DFT results

Q: What does B2GP-PLYP-D3(BJ)//ωB97X-D3(BJ) give for dissociative electron attachment to gas-phase RhOCl yielding O⁻ and RhCl (remark: not checked against measurements)?
A: The 0 K thermochemical threshold energy is 2.67 eV.

Task: estimate the B2GP-PLYP-D3(BJ)//ωB97X-D3(BJ) result for the gas-phase dissociative electron attachment e⁻ + NbO(NH2) → Nb(NH2) + O⁻ (remark: not checked against measurements).
Answer: 0 K thermochemical threshold energy 6.15 eV